Calculated properties

RPBE gives interstitial B at the Σ5 (310)[001] symmetric tilt grain boundary in bcc Mo (one B per 0.31 nm² of grain boundary, 0 K tensile test along the boundary normal without Poisson contraction, 52-site bicrystal, smallest width 5.2 Å, boundary separation 13 Å, strain referenced to the pristine bicrystal length, tensile positive) a stress along the loading direction at 15.75% strain of 28.4 GPa.

r2SCAN+rVV10 predicts that the etch step (*O)SiCl3 + HF(g) → *OH + SiCl3F(g) (HF breaking the last Si-O back bond; once the site has reacted with 1 HCl) on α-quartz SiO₂(0001) surface with 9.7 geminal OH groups per nm² (computational cell spanning 1.44 nm² in the surface plane) (remark: charges from the smooth valence density) has a transition-state Bader charge q of the reacting oxygen atom of -1.56 e, a transition-state Bader charge q of the reacting silicon atom of 3.01 e, a transition-state Bader charge q of the reacting fluorine atom of -0.80 e and a transition-state Bader charge q of the reacting hydrogen atom of 0.70 e.

r²SCAN predicts that a vacancy on the As sublattice in cubic boron arsenide (most favourable atomic arrangement for each defect charge) (remark: the same atoms are lower as another defect; the spin is unsure; not checked against measurements) has a defect relaxation volume in charge state -1 at E_F = E_VBM of -2.5 Å^3, a relaxation volume for q = -1, E_F at the CBM of -1.4 Å^3, a (dE_f/dε_∥)_min over orientations, (001) biaxial strain, tension positive, q = -1, E_F = E_VBM of -8 meV/%, a (dE_f/dε_∥)_max over orientations, (001) biaxial strain, tension positive, q = -1, E_F = E_VBM of 55 meV/%, a minimum ∂E_form/∂ε over orientations, uniaxial tension along [110] with lateral relaxation, charge state -1, Fermi level at E_v of -4 meV/% and a max ∂E_form/∂ε for [110] uniaxial stress, tension positive, maximum taken over orientations, charge state q = -1, ε_F = VBM of 27 meV/%.

RPBE on r2SCAN+rVV10 geometries gives isolated Cd atom on a suspended pristine 1T-HfSe₂ monolayer (remark: not checked against measurements; may not be converged) a penetration barrier through the sheet from the landing site of 3.86 eV.

PBEsol+SOC + Landauer transport gives the bcc W(001)/F (8.3 atoms/nm²)/bcc W(001) interface (from bottom to top, no twist between close-packed directions) (remark: the same calculation in r2SCAN missed its lab check on sharp joins of pure metals; an idealized interface) a specific resistance (resistance × area) of 1.81 fΩ m², a mean electron reflection probability of 59.7 % and a Landauer–Büttiker conductance per unit area of 0.3302 ×10¹⁵ S/m².

LDA on r2SCAN+rVV10 geometries gives a freestanding anatase (I41/amd) TiO₂ (001) slab with 6 cation layers (bare surfaces) (remark: not checked against measurements) a surface energy (mean of both faces) of 1.3 J/m^2 and an absolute electrostatic potential energy difference between the vacuum regions on either side of the slab of 0.00 eV.

rev-vdW-DF2 predicts that the band of the scissor of NH2 bonded to Mo and Si (one mode per cell) at the reacting site after the step Mo(CO)6 → Mo(CO)5* + CO on β-Si₃N₄(0001) with 6.0 NH₂/nm² and 6.0 NH/nm² (cell covering 1.5 square nanometres) (remark: not checked against measurements; the product may have lower forms) has an IR band intensity per simulation cell (electric field along the surface normal) of 0.9 km/mol.

PBEsol gives indium as a solute on the (111) face of palladium (Fm3̄m) (surface: vicinal (332) (unreconstructed), step: B (close-packed, triangular microfacet), terrace width: 12.7 Å, coverage: 1 In/8.2 Å of step, configuration: step-attached adatom) a vertical distance above the unrelaxed step edge of -0.05 Å, a signed horizontal distance from the ideal, unrelaxed step edge (downhill positive) of 2.28 Å and a closest In-Pd contact of 2.67 Å.

r2SCAN on r2SCAN+rVV10 geometries gives a Cl atom (in Cl2HMoO2; bonded to Mo; one of 2 alike) of reacted MoO2Cl2 (split into Cl2MoO (on H and Si) and O (on Si)) on Si(111), with one H on each top Si atom (coverage 0.87 per nm²) (remark: other products may be lower) an initial-state Bader charge of Cl (no core hole) of -0.57 e, a Bader charge of Cl with the core hole (hole charge included) of 0.06 e, a Bader electrons gained by the adsorbate upon core-hole creation (overestimates the charge transfer) of 0.31 and a range of initial-state Cl 2p3/2 core-level shifts among like atoms (max − min) of 0.13 eV.

PBEsol predicts that Sc-substituted polar orthorhombic ZrO₂ with Sc on 6.25% of cation sites, having compensating vacancies on 1.56% and uncompensated vacancies on 3.12% of its O sites (unstressed, disorder represented by a single Zr₃₀Sc₂O₆₁ quasirandom cell) (remark: not checked against measurements) has a mean static k value at fixed strain of 26.9, an average high-frequency dielectric constant ε_∞ of 6.02, a static dielectric tensor component ε_11 at fixed strain, with 1 along the long axis a of 22.7, a static dielectric tensor component ε_22 at constant strain of 28.0 and a static dielectric constant along the polar c axis at fixed strain of 30.0.

HSE06 ΔSCF on r2SCAN geometries gives an In atom (with a share of the trapped electrons; neighbours O at 2.17 and 2.26 Å; nearest metal Zn at 3.33 Å; 3.12 Å from the defect) at interstitial H (charge -1; as a hydroxyl; nearest metals Ga at 2.5 Å, Zn at 2.7 Å, In at 2.8 Å, In at 3.1 Å and In at 3.1 Å) in low-density a-InGaZnO₄ (ρ = 4.75 g/cm³) (remark: not checked against measurements; a learned potential made the glass; metals trap two of the electrons, and in HSE06 such forms are almost never as stable as charge +1; includes a lasting rearrangement of the glass; without the cell's charged background, about 0.2 eV higher per unit of positive charge) an In 3d core-level binding energy shift relative to the In average in the defect-free film of -0.78 eV.

optB88-vdW//rev-vdW-DF2 gives ring-opening reaction of cyclo[C(CHC)CCHCHCH]* to adsorbed CCHCHCHCCHC over Rh(211) (remark: the same calculation in rev-vdW-DF2 missed its lab check) an E_a from the adsorbed reactant of 0.99 eV.

LDA predicts that polar orthorhombic ZrO₂ (space group 29) with cation-site Sr at 6.25% and compensating O vacancies on 3.12% of the O sublattice ((001) film with ε_xx = ε_yy = +2% in the film plane, one quasirandom Zr₃₀Sr₂O₆₂ supercell, monodomain, index 1 for the long axis, index 3 for the polarization direction relative to fluorite) (remark: not checked against measurements) has a second-order elastic constant C44 of 77 GPa, a second-order elastic constant C55 of 65 GPa and a second-order elastic constant C66 of 87 GPa.

RPBE on r2SCAN geometries gives the (110) stacking fault in molybdenum disilicide (I4/mmm) (1/4[11̄1] shift, compressed by 3% perpendicular to the fault, work against the constant load included) (remark: the same calculation in r2SCAN missed its lab check) a fault energy per unit area of 149 mJ/m².

optB88-vdW//r2SCAN+rVV10 predicts that tetrakis(dimethylamido)titanium adsorbed on a full inhibitor layer of aniline (bound by aniline → C6H6N* + ½ H2; 1.9 per nm²) on Ru (0001), bare (cell footprint 1.57 nm²) (remark: not checked against measurements) has an energy change on adsorption of the intact molecule (negative if bound) of -1.10 eV.

harmonic transition-state theory on r2SCAN+rVV10//rev-vdW-DF2 predicts that the decomposition of an adsorbed C6 chain to adsorbed CCCC and adsorbed C2 on CoSi(100) with mixed Co/Si termination (chain-C6: a chain of bare carbon atoms) (remark: the same calculation in rev-vdW-DF2 missed its lab check on barriers; the barrier may be far too high, as the path may not begin at the reactant's lowest pose; the slab's lower magnetic state isn't used) has a log10 of the forward rate constant in s⁻¹ at 200 °C of 3.8, a log10 of the forward rate constant in s⁻¹ at 300 °C of 5.2, a log10 of the forward rate constant in s⁻¹ at 400 °C of 6.3 and a common logarithm of the rate constant of the back reaction in s⁻¹ per site, at 300 °C and unit coverages of 8.4.

r2SCAN molecular dynamics gives one impact of a neutral 14.3 eV Xe atom on clean (111)-oriented platinum surface (approach at 45° from perpendicular, extrapolated incoming path passing two first-layer Pt atoms at 1.63 and 1.95 Å, target temperature 0 K, depth increasing inward from the highest host atom) (remark: one trajectory, not a mean) a projectile depth in the 89.2 fs snapshot of -1.69 Å, a projectile depth in the 96.3 fs snapshot of -1.57 Å, a projectile depth in the 128.4 fs snapshot of -1.61 Å, a projectile depth in the 171.5 fs snapshot of -2.52 Å, a projectile depth in the 213.3 fs snapshot of -3.52 Å and a projectile depth in the 255.2 fs snapshot of -4.51 Å.

ωB97M-V//r2SCAN+rVV10 gives the etch step CH3F(g) → CH3 (on 1 O) + F (on 1 W) (CH3F breaking its C-F bond) on m-WO₃(001), clean surface (simulation cell with a 1.08 nm² cross-section parallel to the surface) (remark: not checked against measurements) a ΔE_ads before reaction (negative if bound) of -0.76 eV and an energy of reaction, separated reactants to product of -0.69 eV.

PBE0-D3(BJ) gives gaseous Bi(nPr)3 a Bi-C bond length (central atom to ligand) of 2.268 Å, a q_IAO of the central Bi of 0.66 e and a central-atom Bi charge from Bader charge analysis of 0.89 e.

HISS gives an O vacancy near the interface of amorphous Al2O3 on amorphous InGa3Zn2O8 (2.8 Å into the amorphous InGa3Zn2O8 from interface 2, at a site bonded to 3 Ga + 1 Zn) (remark: one site in one model; one charge is only metastable; the glass itself may hold the carrier; a lower structure may be missing; the same calculation in HSE06 missed its lab check) a (+2/0) charge transition level above the VBM of amorphous InGa₃Zn₂O₈ of 3.98 eV.

ωB97M-V//ωB97X-D3(BJ) predicts that loss of H⁻ from gaseous GeH₂(SiH₃)⁻ to give GeH(SiH₃) (remark: not checked against measurements) has a ΔE of dissociation at 0 K of 3.73 eV.

ωB97X-D3(BJ) predicts that the gas-phase abstraction Rh(acac)(cod) + H → Rh(cyclo[CH2CH2CHCHCH2CHCHCH])(acac) + H2 (acac: acetylacetonate, cod: 1,5-cyclooctadiene) has a change in entropy from reactants to products at 298 K and 1 bar of 33.8 J/(mol K) and a ZPE contribution to the enthalpy of reaction of -10.4 kJ mol⁻¹.

HSE06 on r2SCAN geometries predicts that interstitial H (charge 0; with a neutral H atom or a hole on O) in In-Ga-Zn oxide (amorphous, 1:3:6 metal atomic ratio) (remark: not checked against measurements; a learned potential made the glass; such forms are almost never the stable ones; some sites aren't minima in HSE06; most sites ionize in HSE06) has a square root of the second central moment of the full In, Ga and H EPR hyperfine pattern (mean over 11 sites) of 16.7 mT, a second-moment width √M_2 of the whole EPR spectrum from In, Ga and H hyperfine couplings (lowest of 11 sites) of 7.3 mT, a standard deviation σ of the entire electron paramagnetic resonance spectrum due to indium, gallium and hydrogen hyperfine splittings, largest of 11 sites of 26.4 mT and a 1σ variation in the total rms hyperfine broadening of the ESR spectrum by In, Ga and H nuclei over 11 sites of 5.6 mT.

HSE06 gives free-standing monolayer MoS2 (2H) under 2% biaxial compression (remark: such values missed their lab check) an absolute valence band edge energy on the vacuum scale of -6.28 eV.